compound, symmetry, theory, volume [Å3/atom]
orthorhombic SbSOF9, Pnma, r²SCAN+rVV10, 14.6